DFT results

RPBE run on elemental silicon-II, (001) surface, 12.4 Å thick layer (remark: doubtful) finished: density of states within about 0.2 eV of the Fermi level = 0.400 states/eV per atom
DFT-PBEsol run on CeNi₂Ge₂ (#139), (100) surface, 8.2 Å thick layer finished: density of states within about 0.2 eV of the Fermi level = 1.622 states/eV per atom
DFT (LDA) run on manganese monoselenide, film with its surfaces parallel to the (001) planes, approximately 8 Å thick (remark: not the ground state) finished: density of states within about 0.2 eV of the Fermi level = 0.561 states/eV per atom, spin polarisation near the Fermi level = -2.04 %, largest spin moment on one atom = 3.965 μB
DFT-PBE run on niobium(IV) sulfide (#194), 2D form, 2-layer slab finished: density of states within about 0.2 eV of the Fermi level = 0.818 states/eV per atom
DFT (LDA) run on CoNiGe₂ (#26) finished: density of states within about 0.2 eV of the Fermi level = 0.356 states/eV per atom
DFT (LDA) run on TaMoSe₄ (#8), 2D form, 3-layer slab finished: density of states within about 0.2 eV of the Fermi level = 0.600 states/eV per atom
rev-vdW-DF2 run on HfZrSe₄ (#166) finished: density of states within about 0.2 eV of the Fermi level = 0.335 states/eV per atom
WC run on CoNiAl₂ (#123) finished: density of states within about 0.2 eV of the Fermi level = 0.563 states/eV per atom, mean Fermi velocity = 3.571 10⁵ m/s
DFT-PBE run on Ta₂WN₃, film with its surfaces parallel to the (101̄0) planes, thickness ≈ 9 Å, indices referred to the ordered cell, As substituted for the outermost N finished: density of states within about 0.2 eV of the Fermi level = 0.417 states/eV per atom
DFT-PBE run on ScAuGe (#186) (remark: doubtful) finished: density of states within about 0.2 eV of the Fermi level = 0.181 states/eV per atom
DFT-PBEsol run on vaesite (nickel disulphide), (001) surface, 11.0 Å thick layer finished: density of states within about 0.2 eV of the Fermi level = 0.673 states/eV per atom
r2SCAN+rVV10 run on NiCu (C2/m), (001) surface, 12.6 Å film finished: density of states within about 0.2 eV of the Fermi level = 1.094 states/eV per atom
DFT-PBEsol run on NbWGe₂Si₂, film with its surfaces parallel to the (100) planes, thickness ≈ 12 Å, indices referred to the ordered cell, Hf substituted for the outermost Ge finished: density of states within about 0.2 eV of the Fermi level = 0.554 states/eV per atom
DFT-r2SCAN run on Pt₂GeSi, film with its surfaces parallel to the (001) planes, thickness ≈ 11 Å, indices referred to the ordered cell, Pb substituted for the outermost Si (remark: doubtful) finished: density of states within about 0.2 eV of the Fermi level = 0.240 states/eV per atom
DFT-PBE run on NiCu2Al3 (P-3m1) finished: density of states within about 0.2 eV of the Fermi level = 0.205 states/eV per atom
DFT-PBEsol run on Zr₂CN (#166), (112̄0) surface, 6.5 Å thick layer finished: density of states within about 0.2 eV of the Fermi level = 0.516 states/eV per atom